Compound & Symmetry & Theory & Remark & Net magnetic moment [μB per atom] \\
\hline
ordered Zr$_{0.5}$Ti$_{0.5}$Se$_{2}$ & P2/m, monoclinic & r2SCAN+D4 & - & 0.0 \\
ErNiP & P6$_{3}$/mmc, hexagonal & r2SCAN & 4f moments left out & 0.0 \\
Sr3B2S6 & C2/c & r2SCAN & - & 0.0 \\
ZnMnSi$_{2}$O$_{6}$ & C2/c, monoclinic & r2SCANh & - & 0.0 \\
AlB2-type vanadium diboride & - & PBEsol & - & 0.0 \\
CaRh6GeSb3 & P-6m2 & r2SCAN & - & 0.0 \\
Fe$_{2}$CoPt$_{5}$ & P4/mmm, tetragonal & r2SCAN & - & 1.3 \\
K$_{2}$Cd$_{3}$GeP$_{4}$ & Cm, monoclinic & r2SCAN & - & 0.0 \\
ordered Cd$_{0.5}$Zn$_{0.5}$Te$_{0.25}$Se$_{0.75}$ & C2, monoclinic & HSE06 & - & 0.0 \\
Pt$_{5}$ZnAs & P4/mmm, tetragonal & r2SCAN+rVV10 & - & 0.0 \\
Sc$_{3}$Mg$_{4}$Al & Immm, orthorhombic & PBEsol & - & 0.0 \\
calcite-type aluminum orthoborate & R$\bar{3}$c, rhombohedral & r2SCAN+rVV10 & - & 0.0 \\
Ca2CdSbP & Cmc21 & r2SCAN & - & 0.0 \\
Co4InGe6 & I-42m & r2SCAN & - & 0.0 \\
cubic BTO & - & HSE06 & - & 0.0 \\
Na$_{3}$Os$_{4}$O$_{12}$ & Im$\bar{3}$, cubic & r2SCAN & - & 0.0 \\
BaCa$_{6}$O(PO$_{4}$)$_{4}$ & R$\bar{3}$m, rhombohedral & r2SCAN & - & 0.0 \\
Y$_{7}$Te$_{2}$ & Pnma, orthorhombic & r2SCAN+rVV10 & the magnetic order is undecided & 0.1 \\
TlBrF & Pm, monoclinic & HSE06+D3 & - & 0.0 \\
ErCuAs$_{2}$ & P4/nmm, tetragonal & r2SCAN & 4f moments left out & 0.0 \\
Mg$_{8}$Sc$_{15}$CrO$_{32}$ & R$\bar{3}$m, rhombohedral & PBE0 & the magnetic order is undecided & 0.1 \\
La$_{4}$AuI$_{5}$ & C2/m, monoclinic & r2SCAN+rVV10 & - & 0.0 \\
Y$_{2}$TiN$_{3}$ & Immm, orthorhombic & PBEsol & - & 0.0 \\
Hf$_{4}$CdIn$_{10}$Al & P4mm, tetragonal & r2SCAN+rVV10 & - & 0.0 \\
Sr3Mg4Si4 & Immm & r2SCAN & - & 0.0 \\
BaPbO2 & C2/c & r2SCAN & - & 0.0 \\
Ti$_{6}$AuGa & Pm$\bar{3}$, cubic & r2SCAN+rVV10 & the magnetic order is undecided & 0.0 \\
UMg$_{3}$Ir$_{4}$ & P4/mmm, tetragonal & r2SCAN & - & 0.1 \\
tausonite (STO) & - & r2SCAN & - & 0.0 \\
Tl2MgTe2 & Ibam & r2SCAN & - & 0.0 \\
BiScSe & P4/nmm, tetragonal & r2SCAN & - & 0.0 \\
LuAg$_{16}$Ga$_{7}$Al$_{8}$Se$_{32}$ & I$\bar{4}$, tetragonal & HSEsol & - & 0.0 \\